Calculated properties

At the MS1 level, CrPt5 (110) [No. 123] (5.7 Å thick) (remark: doubtful: the cells may differ in a second way, such as a distortion that only some of them made, so their differences needn't come from the stated change) shows a net moment of 0.40 μB per atom.
According to DFT (PBEsol), NdB3O6 (010) [No. 15] (8.0 Å thick) has a net moment of 0.30 μB per atom.
According to HSE06 hybrid DFT, Zr2CoS4 [No. 8] has a net moment of 0.15 μB per atom.
According to r2SCAN meta-GGA, the (11-20) surface of MnCo3 [P-6m2] (3.7 Å film) has a net moment of 2.46 μB per atom.
At the DFT-LDA level, CoCu8 [No. 139] shows a net moment of 0.12 μB per atom.
At the HSE06 hybrid DFT level, CoCu4Al5 (010) [No. 12] (4.0 Å thick) shows a net moment of 0.14 μB per atom.
At the vdW-DF2 level, FePt4Pd (110) [No. 123] (3.9 Å thick) shows a net moment of 0.65 μB per atom.
At the BEEF-vdW level, the (001) surface of Fe4Pt3Pd2 [C2/m] (7.7 Å film) shows a net moment of 1.62 μB per atom.
At the MGGAC level, Ca4FeMnNiC5 [No. 8] shows a net moment of 0.37 μB per atom.
According to HSE06 hybrid DFT, La3Fe2B2N3 (100) [No. 139] (3.6 Å thick) has a net moment of 0.65 μB per atom.
According to TPSS, KCrS2 [No. 164] has a net moment of 0.75 μB per atom.
According to vdW-DF-C09, AgMnO2 (100) [No. 12] (10.7 Å thick) (remark: not the ground state) has a net moment of 1.00 μB per atom.
At the r2SCAN meta-GGA level, a (001) surface slab of TiIn (t_film ≈ 10 Å, surface ∥ parent {10-10}_hex, Au replacing the outermost In) shows a net moment of 0.69 μB per atom.
At the r2SCAN meta-GGA level, Nb3Co2RuSi3 [No. 38] shows a net moment of 0.16 μB per atom.
At the vdW-DF-cx level, the (11-20) surface of SrVZnF6 [P312] (10.8 Å film) shows a net moment of 0.33 μB per atom.
At the mBEEF level, NdOI [No. 129] shows a net moment of 1.00 μB per atom.